Within DFT (PBEsol), TlCuF3 in Pm-3m (remark: doubtful) is found to have an incompressibility of 88 GPa.
ilmenite-type ZnSnO3 in R-3 was studied in r2SCAN meta-GGA, where its photon energy at which the absorption coefficient reaches 10 μm⁻¹ equals 3.789 eV, its optical reflectance for 589 nm light equals 12.75 %, its real part of the complex refractive index at 589 nm equals 2.111, its extinction coefficient at 589 nm equals 0.001, its real part of the complex refractive index at 193 nm equals 2.141 and its extinction coefficient at 193 nm equals 0.692.
BeCu2PbSe4 in Ama2 (+3% shear strain between [010] and [001]) was studied in HSE06 hybrid DFT, where its density of states within about 0.4 eV of the Fermi energy equals 0.196 states/eV per atom.
Within vdW-DF2, SnBiSe3 in R-3 (-0.8% biaxial strain parallel to (0001)) is found to have an E_strain of 0.878 meV per atom and an average in-plane stress (tensile positive) of -0.518 GPa.
Ta2Hf5 in C2/m was studied in DFT (PBEsol), where its E_form equals 0.11 eV atom⁻¹.
NbPd2 in Immm was studied in HSE06 hybrid DFT, where its mean atomic volume equals 15.4 Å³/atom.
Rh7Li in Fm-3m was studied in HSE06 hybrid DFT, where its density of states within about 0.2 eV of the Fermi energy equals 0.595 states/eV per atom, its Voigt–Reuss–Hill shear modulus equals 145.5 GPa, its isotropic Young's modulus in the Voigt–Reuss–Hill (VRH) scheme equals 365.9 GPa, its elastic stiffness constant C11 equals 394.6 GPa, its elastic stiffness constant C12 equals 179.6 GPa and its elastic stiffness constant C44 equals 178.2 GPa.
Within HSE06 hybrid DFT, Sn3HfSSe7 in Cm is found to have a theoretical band-gap energy of 0.55 eV.